DFT results

## Cu2La (P6/mmm)
PBE+SOC results
electronic density of states near the Fermi level (within about 0.2 eV): 0.655 states/eV per atom
average Fermi velocity: 5.108 10⁵ m/s

## MgO6Sn5 (Cm), under 3 GPa
r2SCAN+D3(BJ) results
mean atomic volume: 15.8 A^3/atom

## CdI2-type silicon(IV) sulfide
GW (G0W0 from PBE) results
computed bandgap energy: 2.33 eV

## zinc monoselenide (P4_2/mnm)
WC results
C11: 53.50 GPa
C12: 57.39 GPa
C13: 47.42 GPa
C33: 109.2 GPa
C44: 17.75 GPa

## GaInO6Sc2 (R3), uniaxial strain ∥ [0001]: -3%, transverse dimensions constant
HSE results
computed min. direct gap: 5.141 eV

## LiOH (P4/nmm)
PBEsol+D3(BJ)-ATM results
static ε_r: 7.9

## Hf3ZrO8 (Amm2), +0.8% uniaxial strain along [100]
GGA-PBEsol results
conduction-band effective mass: 0.82 m_0

## Al3AsSb2 (P3m1)
SevenNet-0 (machine-learned potential) results
heat of formation: -0.27 eV/atom

## nickel(II) hexachlorostannate(IV) (R3), constrained to the NiSnBr6 lattice
r2SCAN0 results
largest on-site spin moment: 1.731 Bohr magnetons

## AlGaN2 (P3m1), -1% [1-100] uniaxial strain
PET-MAD-S 1.6 (machine-learned potential) results
total energy per atom referenced to zero strain: 1.149 meV/atom
tension-positive uniaxial stress: -3.246 GPa

## Cu4GaIn3O8 (P2/m), under 6 GPa
GGA-PBEsol results
remark: doubtful
harmonic mean of the directional hole effective masses: 2.699 m_0

## CaSe2Sn (R-3m)
GGA-PBE results
heat of formation: -1.20 eV/atom

## Al3As2P (Cmc2_1)
GFN1-xTB (tight binding) results
softest optical mode frequency at q = 0 (negative if unstable): 55.90 cm-1

## CdBr2, sheet
PBE0@PBE results
computed min. direct gap: 5.277 eV

## cubic Laves phase CaNi2
LDA results
electronic density of states near the Fermi level (within about 0.2 eV): 0.919 states/eV per atom

## HfO6Zr2 (C2)
TPSS results
conduction-band effective mass: 0.64 m_0